DFT results

| compound | system | theory | remark | a-axis conductivity mass at 300 K [mₑ] | conductivity effective mass m*σ along c (T = 300 K) [mₑ] |
|---|---|---|---|---|---|
| hafnon (HfSiO₄) | p-type conduction | PBEsol on HSE06 bands | Along at least one direction, the mobility isn't converged; The power factor isn't converged with the carriers' mesh of wavevectors | 1.8 | 6.1 |